Calculated properties

AlMg₂AgSe₄ (I4̄2m), Se vacancy, at the chemical potential limit most favorable to the defect by r2SCAN+rVV10 with HSE06 band edges → E_form (EF at midgap) 2.81 eV
monoclinic ZrO2 (P21/c), Cl on O's site next to N on O's site by r2SCAN meta-GGA (remark: the host may rearrange around Cl_O–N_O(+2)) → binding energy of the complex for (Cl_O–N_O)•• formed from Cl_O• + N_O• (energy released on pairing) 0.52 eV
ZrSi₂O₆ (C2/c), Cl on the O site, at (0.14, 0.26, 0.21), Wyckoff 8f, defect E_form minimized over allowed chemical potentials by r2SCAN with HSE06 band edges (remark: further charges may be stable) → defect formation energy of the +1 charge state for EF at the valence band edge -2.87 eV, defect formation energy of the 0 charge state for EF at the valence band edge 1.77 eV, defect formation energy of the -1 charge state for EF at the valence band edge 7.89 eV
(001) Bi₂La₆Sb₃Se surface (C2/m), top layer half a layer of Se, then La by r2SCAN+rVV10 → scalar surface stress ½ Tr f (positive if tensile) -0.4 N/m